Simulation summary

[optB88-vdW//rev-vdW-DF2] decomposition of adsorbed MoO(CH3)Cl to adsorbed MoOCl and adsorbed CH3 on the Mo(110) surface (remark: this method puts whole depositions too far uphill): reaction energy E_rxn, non-interacting separate adsorbates = -0.66 eV
[r2SCAN-D4//ωB97X-D3(BJ)] gas-phase dissociative ionization e⁻ + ZnMe(NiPr2) → Zn(NiPr2)⁺ + CH3 + 2 e⁻ (remark: not checked against measurements; a ground state's spin is unsure): thermodynamic threshold energy at 0 K = 9.87 eV
[r2SCAN+rVV10//rev-vdW-DF2] adsorbed SiH3SiH on the Mo–Si-terminated t-MoSi2(110) surface (t = tetragonal) (remark: the same calculation in rev-vdW-DF2 missed its lab check): E_f (vs. SiH4(g), H2(g)) = -1.95 eV
[BEEF-vdW on rescaled rev-vdW-DF2 geometries] Ir in place of one W atom 2.2 Å below the W(110) surface (remark: the same calculation in rev-vdW-DF2 missed its lab check on pure metals): substitutional formation energy E_form (Ir supplied by solid iridium, W removed to solid tungsten) = 0.74 eV, E_seg (vs. equivalent site 4.4 Å deep, negative when this site is preferred) = 0.02 eV
[LAK with a full core hole on r2SCAN geometries] amorphous In-Ga-Zn oxide (In:Ga:Zn = 4:1:1), O atom (neighbours Ga at 1.90 Å (which has 6 O), Zn at 1.96 Å (5 O), In at 2.02 Å (5 O); 3.18 Å from the defect) at an O vacancy (charge +2; the missing O was bonded to 3 In and 1 Zn; nearest metals In at 2.4 Å, In at 2.6 Å, Zn at 2.6 Å, In at 2.7 Å and In at 3.3 Å), 1 eV broadening, energy scale calibrated to ZnO's measured peak (remark: not checked against measurements; a learned potential made the glass): maximum cross-section σ_max of the 1st of 4 O K-edge absorption peaks = 1.02 Mb, O K-edge absorption cross section at the 2nd of 4 peaks = 0.55 Mb, O K-edge XAS peak height (absolute cross section, 3rd of 4 peaks) = 0.67 Mb, O K-edge XAS peak cross-section (peak 4 of 4) = 0.63 Mb
[LAK on r2SCAN geometries] amorphous ternary oxide containing indium and gallium in a mole ratio of 1 to 1, In atom (neighbours O at 2.13, 2.14, 2.14, 2.15, 2.21 and 2.42 Å; nearest metal Ga at 2.93 Å; 4.98 Å from the defect) at an O vacancy (charge +1; the missing O was bonded to 1 In and 2 Ga; nearest metals Ga at 1.7 Å, In at 1.9 Å, Ga at 2.5 Å, Ga at 3.3 Å and In at 3.4 Å) (remark: a learned potential made the glass; this form is never the stable one in HSE06): s contribution to the local spin moment in the PAW sphere = 0.002 electrons, atomic p spin population (PAW sphere) = 0.001 electrons, net spin of d character in the atom's projector augmented-wave sphere = 0.001 electrons
[r2SCAN-D4//PBE0-D3(BJ)] gas-phase reaction ZrCp2Me2 + HF → ZrCp2MeF + CH4 (remark: not checked against measurements): ΔH_rxn at 298 K = -224.4 kJ/mol
[transition-state theory on ωB97M-V//r2SCAN+rVV10] a-Al2O3 (7.2 OH/nm²), reaction ZnEt2 → ZnEt* + Et* (ZnEt2 = diethylzinc), 1.11 nm² supercell, gas pressure 10 Pa (remark: r2SCAN+rVV10 missed its lab check on sticking probabilities; a higher saddle may lie on the way; a lower path may exist; one patch of a glass that a learned potential made; other bonds change too; the product can fall back, so it assumes a further step that takes 1 s; the product is barely a minimum; the slab has a lower form; with estimated vibrations): log10 of the net rate per site in s⁻¹ at 150 °C, for this reaction in the absence of competing ones = -15.8, log10 of the net rate per site in s⁻¹ at 250 °C, for this reaction in the absence of competing ones = -15.4, log10 of the net rate per site in s⁻¹ at 350 °C, for this reaction in the absence of competing ones = -15.2, log10 of the net rate per site in s⁻¹ at 450 °C, for this reaction in the absence of competing ones = -15.1